First-principles data

Compound & Symmetry & Method & Remark & Energy of mixing from Ba2CaRuSe6 and Ba2CaFeSe6 in the I4/m structure [meV/atom] \\
\hline
Ba4Ca2FeRuSe12 & C2/m & PBEsol & doubtful: the cell and its end members may not have kept one structure & -3.268 \\